Computed values

Calculations on a neutral H interstitial in Heusler ZrAu2In (32 atoms per supercell) with PBEsol yield a DOS within ~0.4 eV of E_F of 0.391 states/eV per atom.
With HSE06, we obtain for Na3HCl2 [P-3m1, #164] a calculated bandgap energy of 5.1 eV.
With r2SCAN, we obtain for the (001) surface of Ti2TaGe6 [C222, #21] (film 13.5 angstroms in thickness) a surface energy σ of 1.7 J/m^2.
Calculations on neutral Cu on the In site in Pd4Cu3In2 [C2/m, #12] (36-atom supercell, referenced to the pure elements) with r2SCAN+SOC (remark: doubtful: it includes the strain energy of another functional's geometry) yield an E_f of 1.2 eV.
With PBEsol+SOC, we obtain for the (100) surface of NdRuAsO [P4/nmm, #129] (film 4.0 angstroms in thickness) (remark: doubtful: the cells may be in different spin or electronic states, so their differences needn't come from the stated change) a DOS within ~0.2 eV of E_F of 1.527 states/eV per atom and a maximum absolute m_orb over all atomic sites of 1.817 μ_B.
With EAM (force field), we obtain for W6Ag [R-3, #148] an average volume per atom of 16 A^3/atom.
With HSEsol+SOC, we obtain for the (11-20) surface of CdHg2Zn2S5 [R3m, #160] (film 8.0 angstroms in thickness) a calculated bandgap energy of 2.2 eV.
Calculations on Mg2CdZn2Te5 [I-4m2, #119] with PET-OMAD-S (machine-learned potential) yield a lowest optical-branch frequency at the BZ center (negative for an imaginary mode) of 33.18 cm-1.